| crystal | case | theory | remark | result |
|---|---|---|---|---|
| near-interfacial O_i defect in an a-Al₂O₃/a-In₃GaZn₂O₈ stack | 1.4 Å into the amorphous Al₂O₃ layer from interface #2, charge-+2 geometry bonded to 1 Al + 2 O, charge--2 geometry bonded to 3 Al + 1 In | HSE | one site in one model | net spin polarization N↑ − N↓ in charge state 0 0.00 μB; shortest bond distance from the O atom, to a neighboring O, charge state 0 1.473 angstrom; intrinsic atomic orbital charge, O atom, q = 0 -0.47 e |
| interstitial H atom near the interface of an Al₂O₃ layer on Si(001) | 0.5 Å into the amorphous Al2O3 from interface 1, the upper (001) face of Si against Al2O3, bonded to 1 O at charge +1, bonded to 1 Al at charge -1 | HSE | one site in one model; its rebonding leaves an atom further out short of a bond | net spin polarization N↑ − N↓ in charge state 0 1 μB; shortest bond distance from the H atom, to a neighbouring Si, charge state 0 1.483 angstrom; intrinsic atomic orbital charge, H atom, q = 0 -0.13 e; Hirshfeld spin on the main spin-bearing atom, Si, q = 0 0.51 μB |
| N_O near the a-Al₂O₃/a-InGa₃Zn₂O₈ interface | d = 1.1 Å from interface 1 into a-InGa₃Zn₂O₈, first shell 2 Ga / 1 In | HSE | one site in one model | net spin polarization N↑ − N↓ in charge state +3 2 μB; shortest bond distance from the N atom, to a neighbouring O, charge state +3 1.222 angstrom; intrinsic atomic orbital charge, N atom, q = +3 -0.10 e; Hirshfeld spin on the main spin-bearing atom, N, q = +3 1.04 μB |
| interstitial O near the interface of SiO₂ with Al₀.₂₅Ga₀.₇₅N of either polarity | 0.5 Å into the amorphous SiO2 from interface 2, the N face, (000-1), of Al0.25Ga0.75N against SiO2, bonded to 2 Si at charge 0, bonded to 1 Ga + 1 Si at charge -2 | HSE | one site in one model; its depth differs with its charge | net spin polarization N↑ − N↓ in charge state -2 0.00 μB; shortest bond distance from the O atom, to a neighbouring Si, charge state -2 1.615 angstrom; intrinsic atomic orbital charge, O atom, q = -2 -0.89 e |